Ba₂CoH₆O₆ (space group P2₁/c, #14) (+3.6% biaxial strain in the (010) plane, other dimensions held) was studied in PBE, where its net magnetic moment μ equals 0.20 Bohr magnetons per atom.
Within LDA, AgGaO₂ (space group P3m1, #156) is found to have a ⟨vF⟩ of 1.273 10⁵ m/s.